DFT results

Within DFT-PBEsol, ordered Na0.75Li1.25O in P-43m, No. 215 (remark: doubtful: the cell and its end members may not have kept one structure) is found to have an alloy formation enthalpy from the Fm-3m parent compounds Li2O and Na2O of 127.0 meV per atom.